First-principles data

r2SCAN molecular dynamics run on carborundum in P63mc, hexagonal, primary Si recoil, 4H structure, 0 K, supercell of 192 atoms, struck atom 4-fold coordinated by C on one of the symmetry-distinct sites, initial kinetic energy 61.6 eV, directed ≈3° from [0001] and 3° from the line to a bonded atom, aimed 0.1 Å wide of the C atom 1.9 Å down the path, one simulation finished: PKA displacement at t = 414.27 fs = 1.59 Å, PKA displacement at t = 621.47 fs = 1.79 Å
r2SCAN molecular dynamics run on aluminium arsenide in F-43m, cubic, primary Al recoil, E_recoil = 17.2 eV, single run, T = 0 K, N = 144 atoms, CN = 4 (As), PKA direction [1 1 0.17], 28° off the PKA→As bond vector, impact parameter b = 0.5 Å to Al 4.0 Å ahead finished: PKA displacement at t = 36.48 fs = 2.57 Å, PKA displacement at t = 54.83 fs = 3.44 Å, PKA displacement at t = 81.4 fs = 3.94 Å, PKA displacement at t = 123.01 fs = 4.69 Å, PKA displacement at t = 184.17 fs = 5.00 Å, PKA displacement at t = 273.57 fs = 5.15 Å
r2SCAN molecular dynamics run on boron nitride, primary B recoil, hexagonal BN structure, bonded to 3 N, 192-atom cell at 0 K, at r2SCAN+rVV10's lattice, kicked about 3° off [11-20], 33° from pointing at a bonded neighbour, on a line that passes 0.1 Å from the B atom 2.5 Å ahead, one trajectory after a recoil of 81 eV finished: PKA displacement at t = 22.48 fs = 1.75 Å, PKA displacement at t = 34.98 fs = 1.32 Å, PKA displacement at t = 51.52 fs = 0.74 Å, PKA displacement at t = 76.46 fs = 0.62 Å, PKA displacement at t = 114.05 fs = 0.56 Å, PKA displacement at t = 170.71 fs = 0.34 Å
r2SCAN molecular dynamics run on indium monophosphide in F-43m, cubic, primary In recoil, individual trajectory, 144-atom cell, T = 0 K, struck atom bound to 4 P atoms and given 10.9 eV of kinetic energy, directed about 3° from [-1-1-1] and 68° from the direction of a bonding partner, P atom 4.4 Å forward along the recoil axis at a lateral offset of 2.2 Å (remark: may be off, as a trajectory didn't conserve energy well) finished: PKA displacement at t = 75.08 fs = 2.67 Å, PKA displacement at t = 110.77 fs = 3.35 Å, PKA displacement at t = 168.17 fs = 3.99 Å, PKA displacement at t = 251.65 fs = 4.43 Å, PKA displacement at t = 371.65 fs = 4.49 Å, PKA displacement at t = 559.49 fs = 5.27 Å
r2SCAN molecular dynamics run on indium gallium zinc oxide, primary O recoil, layered, Ga/Zn-ordered, axes b < a < c, PKA bonded to 1 Ga and 3 In, 182-atom supercell, 0 K, recoil ~3° off [-100], 28° from the closest bond direction, impact parameter 1.1 Å to the In atom 2.0 Å ahead, single trajectory, recoil energy 22.6 eV (remark: may be off, as a trajectory didn't conserve energy well) finished: PKA displacement at t = 2.73 fs = 0.45 Å, PKA displacement at t = 4.09 fs = 0.66 Å, PKA displacement at t = 5.49 fs = 0.86 Å, PKA displacement at t = 8.55 fs = 1.20 Å, PKA displacement at t = 12.28 fs = 1.50 Å, PKA displacement at t = 18.81 fs = 2.03 Å
r2SCAN molecular dynamics run on diantimony tritelluride, primary Te recoil, quintuple-layer tetradymite, 3 bonded Sb, 140 atoms at 0 K with the r2SCAN+rVV10 lattice, PKA direction roughly 3° from [10-10], 64° from pointing at a bonded neighbour, its line passing 1.8 Å from the Sb atom 4.9 Å ahead, a single 8.29 eV recoil event finished: PKA displacement at t = 8.04 fs = 0.28 Å, PKA displacement at t = 11.25 fs = 0.40 Å, PKA displacement at t = 17.72 fs = 0.62 Å, PKA displacement at t = 24.34 fs = 0.84 Å, PKA displacement at t = 34.59 fs = 1.18 Å, PKA displacement at t = 52.88 fs = 1.73 Å
r2SCAN molecular dynamics run on Si2N2O, recoiling Si atom, sinoite structure, axes c < b < a, bonded to 3 N and 1 O, 200-atom cell at 0 K, kicked along [-1 0.3 -0.33], 23° from pointing at a bonded neighbour, on a line that passes 0.6 Å from the O atom 1.5 Å ahead, one trajectory after a recoil of 32.6 eV finished: PKA displacement at t = 3.76 fs = 0.53 Å, PKA displacement at t = 5.33 fs = 0.70 Å, PKA displacement at t = 8.01 fs = 0.91 Å, PKA displacement at t = 11.59 fs = 1.13 Å, PKA displacement at t = 16.57 fs = 1.38 Å, PKA displacement at t = 24.46 fs = 1.72 Å
r2SCAN molecular dynamics run on tungsten(IV) sulfide, primary W recoil, 2H stacking, PKA with 6 bonded S, 150-atom cell, 0 K, lattice from r2SCAN+rVV10, launched along [-1 0.52 0.48 0.11] (36° from a bonded neighbour), path 0.9 Å from the W atom 3.0 Å in front, one trajectory with 35.7 eV recoil energy finished: PKA displacement at t = 94.41 fs = 2.51 Å, PKA displacement at t = 140 fs = 3.12 Å, PKA displacement at t = 210.35 fs = 3.87 Å, PKA displacement at t = 314.52 fs = 4.14 Å, PKA displacement at t = 471.14 fs = 3.41 Å, PKA displacement at t = 704.32 fs = 2.53 Å
r2SCAN molecular dynamics run on gallium mononitride in P63mc, hexagonal, primary N recoil, wurtzite, PKA bonded to 4 Ga, 192-atom supercell at 0 K, launched toward a bonded neighbor about 3° off that bond axis, 3° from the direction to a bonded neighbor, 71° from the c axis, impact parameter 0.1 Å with the Ga atom 1.9 Å ahead, single trajectory at a PKA energy of 29.7 eV finished: PKA displacement at t = 2.78 fs = 0.55 Å, PKA displacement at t = 3.92 fs = 0.73 Å, PKA displacement at t = 5.14 fs = 0.86 Å, PKA displacement at t = 8.18 fs = 0.74 Å, PKA displacement at t = 11.39 fs = 0.35 Å, PKA displacement at t = 17.54 fs = 0.64 Å
r2SCAN molecular dynamics run on InGaAs2, primary In recoil, CuAu-ordered zinc blende, PKA bonded to 4 As, 144-atom supercell, 0 K, recoil ≈3° off [001], 50° from the nearest bond direction, impact parameter 2.0 Å to the As atom 1.7 Å ahead, single trajectory at E_PKA = 18.8 eV finished: PKA displacement at t = 7.02 fs = 0.39 Å, PKA displacement at t = 11.13 fs = 0.62 Å, PKA displacement at t = 15.36 fs = 0.84 Å, PKA displacement at t = 22.02 fs = 1.17 Å, PKA displacement at t = 33.93 fs = 1.73 Å, PKA displacement at t = 49.04 fs = 2.40 Å
r2SCAN molecular dynamics run on AlF3, recoiling Al atom, α-AlF3 structure, bonded to 6 F, 176-atom cell at 0 K, kicked about 3° off [10-10], 40° from pointing at a bonded neighbour, on a line that passes 1.1 Å from the F atom 1.4 Å ahead, one trajectory after a recoil of 81 eV finished: PKA displacement at t = 3.28 fs = 0.78 Å, PKA displacement at t = 4.72 fs = 1.10 Å, PKA displacement at t = 7.28 fs = 1.64 Å, PKA displacement at t = 11.01 fs = 2.41 Å, PKA displacement at t = 15.95 fs = 3.40 Å, PKA displacement at t = 23.67 fs = 4.56 Å